{"compound": "Ge(111) with a single hydrogen atom chemisorbed on each first-layer germanium atom", "system": "etch step (*Ge)3Ge• + BCl3(g) → (*Ge)3GeCl + BCl2(g) (the dangling bond taking Cl from BCl3), 1.25 nm² cell", "method": "r2SCAN+rVV10", "product Ge-Cl bond length (new bond) [Å]": 2.20}